| crystal | symmetry | system | theory | remark | A_iso(²⁹Si) [MHz] | ²⁹Si anisotropic HFCC A_aniso (A∥ = A_iso + 2A_aniso) [MHz] |
|---|---|---|---|---|---|---|
| diamond cubic Si | Fd-3m | interstitial Fe next to interstitial H, charge +2, spin 3/2, about Cs symmetry, nucleus: Si with 4 Si at 2.34 to 2.36 Å, 4.54 Å from the atom with the most spin | DD-PBE0 on HSE06 geometries | the isotropic part lacks core polarization | -2.63 | -0.71 |